DFT results

Al6C3N2 (space group R-3m)
functional: r2SCAN
arithmetic mean of the Voigt and Reuss shear moduli: 116.7 GPa
modulus of elasticity (Hill average): 287.2 GPa
C11: 340.6 GPa
C12: 128.3 GPa
C13: 60.41 GPa
C33: 417.9 GPa

Br2 H1 K1 (space group R$\bar{3}$m)
functional: HISS
C13: 8.72 GPa
C33: 20.52 GPa
C44: 1.22 GPa
Poisson's ratio (Voigt–Reuss–Hill average): 0.412
isotropic aggregate V$_P$: 2.321 km s⁻¹
shear sound speed (polycrystalline): 0.896 km s⁻¹

Ba2 Fe1 O6 Ru1 (space group Fm$\bar{3}$m)
functional: r²SCAN+rVV10
largest local magnetic moment (spin contribution): 4.042 μB

Hg1 Mg1 Se3 Zn1 (space group P6$_3$mc), 6 GPa
functional: HSE06
atomic volume: 24.0 Å3/atom

C1 Hf2 N3 Zr2 (space group P3m1)
functional: r2SCAN
mean density of states in a window of roughly ±0.2 eV centred on E$_F$: 0.245 states/eV per atom

CoPtNi5 (space group R3m)
functional: EAM (force field)
lowest zone-center optical phonon frequency (negative if imaginary): 47.11 cm^-1

CO2-III (space group Cmce), +2.25% biaxial strain in the (010) plane
functional: rVV10
strain energy per atom: 0.736 meV per atom
average in-plane stress (tensile positive): 0.349 GPa

Al1 Ti1 Zn1 (space group P6$_3$/mmc)
functional: HSE06
formation energy per atom: -0.32 eV/atom